First-principles data

Within GGA-PBEsol, tetragonal Cu8Co in I4/mmm, no. 139 is found to have a formation enthalpy of 0.08 eV per atom.
Within r²SCAN, tetragonal Zr2N in I41/amd, no. 141 (+4.5% biaxial strain in the (001) plane) is found to have a density of states N(E) averaged over approximately E_F ± 0.2 eV of 0.548 states/eV per atom, a ΔE vs. the undeformed cell of 63.52 meV per atom and a mean in-plane normal stress in the tension-positive convention of 12.13 GPa.
Within GGA-PBEsol, tetragonal Mg2Rh4AlSi in P4/mmm, no. 123 is found to have a formation enthalpy of -0.83 eV per atom.
tetragonal Cs5AgCl4 in I4/mmm, no. 139 (+0.8% uniaxial strain along [001]) was studied in r²SCAN+SOC, where its volume equals 45.1 Å³ per atom.
tetragonal Al2BP3 in I-4m2, no. 119 was studied in LDA, where its calculated min. direct gap equals 0.962 eV.
orthorhombic BaSrNi2Ru2Ge4 in C222, no. 21 (on the lattice of BaCaNi2Ru2Ge4) was studied in GGA-PBEsol, where its min. optical phonon freq. at Γ (imag. as negative) equals 90.61 cm^-1.
Within LDA (VWN), monoclinic Rb4HCl2Br in P2/m, no. 10 is found to have a calculated min. direct gap of 3.331 eV.
triclinic CdHg3Zn2Se6 in P1, no. 1 was studied in r²SCAN (remark: doubtful: two programs disagree under PBEsol), where its volume equals 26.9 Å³ per atom.